First-principles data

| formula | space group | theory | formation energy [eV per atom] |
|---|---|---|---|
| UAgKCl<sub>6</sub> | P-31c | r2SCAN+U | -1.83 |
| C<sub>12</sub>H<sub>30</sub>IKN<sub>6</sub>O<sub>6</sub> | R-3 | r2SCAN+rVV10 | -0.42 |